DFT results

Q: What does RPBE//r²SCAN+rVV10 give for the etch step (*O)3SiF + CHF3(g) → (*O)2SiF2 + *OCHF2 (CHF3 breaking the Si-O back bond) on fluorine-covered α-cristobalite SiO$_{2}$(101) at 4.9 F atoms/nm² (cell area 1.63 nm²) (remark: r2SCAN+rVV10 missed its lab check on barriers)?
A: The intrinsic activation barrier (referenced to the adsorbed reactants) is 2.97 eV, the transition-state energy relative to the separated reactants is 3.10 eV, the back-reaction barrier is 1.53 eV and the effective activation energy E$_{a}$,eff (greatest rise from any state to any later state) is 3.10 eV.

Q: What does RPBE//r²SCAN+rVV10 give for the etch step H2O2(g) → H2O (near the surface, with no covalent bond to it) + O (on the site's own Si and its neighbour Si), with the surface's Si-Si parted (the first reaction of H2O2 near the Si-O back bond of (*O)(*Si)(*SiH)SiH; O inserted in one of its back bonds) on H-terminated Si(100)-(2×1) (one H per dimer atom) (cell area 1.18 nm²) (remark: r2SCAN+rVV10 missed its lab check on barriers; another bond may react more easily)?
A: The intrinsic activation barrier (referenced to the adsorbed reactants) is 0.47 eV, the transition-state energy relative to the separated reactants is 0.55 eV, the back-reaction barrier is 5.44 eV and the effective activation energy E$_{a}$,eff (greatest rise from any state to any later state) is 0.55 eV.